DFT results

adsorbate-free Ge(100) with buckled Ge-Ge dimers in a p(2×2) arrangement, surface Ge atom (bonded to 2 Ge, and to 2 O of the adsorbate; 0.7 Å below the adsorbate-free surface's top heavy atom; one of 2 alike) beside reacted O2 (split into 2 × O (on Ge)), coverage = 0.78/nm2 by r²SCAN ΔSCF on r²SCAN+rVV10 geometries (remark: a 3p hole stands in for the 3d one; other products may be lower) -> Ge 3d5/2 binding energy (referenced to the vacuum level of the adsorbate-free surface, calibrated to one measured line) 34.59 eV, Ge 3d5/2 BE shift from the substrate signal 0.79 eV, initial-state contribution to the Ge 3d5/2 core-level shift relative to the substrate peak 0.36 eV, final-state (screening) contribution to the Ge 3d5/2 binding energy shift from the substrate line 0.43 eV